{"compound": "silicon dioxide", "space_group": "P212121, No. 19", "method": "DD-r2SCANH", "calculated width of the largest electronic gap close to E_F [eV]": 10.52, "calculated electronic gap between occupied and empty levels [eV]": 10.52, "experiment": "SiO2 (amorphous, fused silica): band gap = 8.9 eV"}
{"compound": "intermetallic Ba2Au3Zn4Al", "space_group": "P-4m2, No. 115", "system": "neutral point defect V_Al, 40-atom cell, from the pure elements", "method": "optB88-vdW", "remark": "doubtful: it includes the strain energy of another functional's geometry", "defect formation enthalpy ΔH_f [eV]": 0.77}
{"compound": "hcp Co", "space_group": "P63/mmc", "method": "DFT-r2SCAN", "magnetic moment per atom [Bohr magnetons per atom]": 1.76, "experiment": "saturation moment per atom = 1.72 μB (bulk)"}
{"compound": "silicon ditelluride", "system": "point defect Sn_Si in a sheet, 1 in 8", "method": "TM", "remark": "doubtful: it includes the strain energy of another functional's geometry", "substitution energy [eV]": -0.11}
{"compound": "hexagonal Nb5Ge3", "system": "neutral point defect V_Nb (8-fold site), 32-atom cell", "method": "DFT-r2SCAN", "N(E) within ~0.4 eV of E_F [states/eV per atom]": 0.620}
{"compound": "cesium indium bromide Cs2InBr5", "space_group": "P4/mmm, No. 123", "method": "DFT-PBEsol", "formation enthalpy [eV per atom]": -1.50}
{"compound": "calcium molybdenum oxide Ca2MoO5", "space_group": "C2, No. 5", "system": "(100) facet, 12.9 Å film", "method": "DFT-HSE06", "calculated E_g^dir [eV]": 4.199}
{"compound": "Pb3Sn2SeTe4", "space_group": "Imm2", "system": "(100) surface, 8.9 Å film", "method": "TM", "ionization potential [eV]": 4.43}
{"compound": "HfZr3GaSi", "space_group": "C2", "method": "PET-MAD-S 1.6 (machine-learned potential)", "volume [Å³ per atom]": 19.9}
{"compound": "Sr2GeAsSb", "space_group": "P-1, No. 2", "system": "point defect Au_Ge, 1 in 6", "method": "DFT-HSE06", "substitution energy [eV]": -0.67}
{"compound": "yttrium molybdenum nitride YMoN3", "space_group": "Cmcm, No. 63", "method": "DFT (LDA)", "calculated width of the largest electronic gap close to E_F [eV]": 0.631, "calculated electronic gap between occupied and empty levels [eV]": 0.631}
{"compound": "intermetallic Ca2Ag", "system": "thin (10-10)-oriented layer, about 7 Å thick, with Mg for the outermost Ca", "method": "DFT-PBEsol", "N(E) within ~0.2 eV of E_F [states/eV per atom]": 0.734}
{"compound": "gallium aluminum phosphide Ga2AlP3", "space_group": "Cc, No. 9", "system": "neutral point defect Al_Ga (site 1 of 2), 48-atom cell, from the pure elements", "method": "rSCAN", "remark": "doubtful: it includes the strain energy of another functional's geometry", "defect formation enthalpy ΔH_f [eV]": -0.52}
{"compound": "sodium ozonide", "space_group": "Imm2, No. 44", "method": "vdW-DF", "remark": "doubtful: it includes the strain energy of another functional's geometry", "formation enthalpy [eV per atom]": -0.70}
{"compound": "intermetallic Pd3Ag2Sn", "space_group": "Cmmm, No. 65", "method": "PET-OMat-S (machine-learned potential)", "softest optical mode frequency at q = 0 (negative if unstable) [cm⁻¹]": 82.00}
{"compound": "Hg2Zn4STe5", "space_group": "P1, No. 1", "system": "point defect Cu_Zn (site 4 of 4), 1 in 12", "method": "r2SCAN+D3(BJ)-ATM", "remark": "doubtful: it includes the strain energy of another functional's geometry", "substitution energy [eV]": 1.34}